monoclinic CuSb₄AlTe₈ in C2/m, two-dimensional structure, 1 ML
functional: DFT (LDA)
ionization potential: 4.72 eV

WMoO₄, ruthenium-for-molybdenum substitution in a sheet, substituted fraction x = 1/6
functional: HSE06@PBE
ionization potential: 6.96 eV

Ba2ZnMoO6 in Fm-3m, (110) surface, 11.6 Å film
functional: DFT-PBE
ionization potential: 5.45 eV

Ga₂Al₂P₃Cl₃, (100) thin film, with a thickness of about 10 Å, orientation given in the ordered crystal's own axes
functional: DFT-PBE
ionization potential: 5.51 eV

WPSb in Cmc21, (010) surface, 6.0 Å film
functional: r2SCAN+rVV10
ionization potential: 4.92 eV

zinc-blende SnGe (110), d_slab = 4.4 Å, hydrogen termination
functional: rev-vdW-DF2
ionization potential: 5.07 eV

α-quartz SiO₂ (0001) in P3₁21, 9.2 Å slab
functional: PBE0@PBE
ionization potential: 10.17 eV
experiment: SiO2 (amorphous): ionisation energy 9.4 eV

monoclinic CsRbGa₂S₄ (100) in C2, 7.1 Å slab
functional: DFT-PBE
ionization potential: 4.68 eV

AlN, (110) thin film, ~11 Å thick, outermost Al replaced by Sc
functional: DFT-HSE06
ionization potential: 4.06 eV

GaS, sheet
functional: MS2
ionization potential: 6.50 eV

CuPt-type InAlP₂ (112̄0), 6.0 Å slab
functional: DFT-PBE
ionization potential: 5.55 eV

rhombohedral BaSrPI (112̄0) in R3m, 4.6 Å slab
functional: DFT (LDA)
ionization potential: 3.48 eV

CaMg₂Bi₂, (112̄0) thin film, ~10 Å thick
functional: revTPSS
ionization potential: 4.13 eV

tetragonal GaAl₄P₅ (100) in I4̄, 17.4 Å slab
functional: HSE06@PBE
ionization potential: 6.01 eV

C2Si in P3m1, (11-20) surface, 5.9 Å film
functional: SCAN
ionization potential: 5.20 eV

trigonal In₂AsP (112̄0) in P3m1, 6.3 Å slab
functional: DFT (LDA)
ionization potential: 5.48 eV